{"compound": "cubic diamond (carbon)", "system": "(110) surface, 3.8 Å slab, dangling bonds saturated with H", "method": "HSE06@PBE", "electron affinity [eV]": 0.91}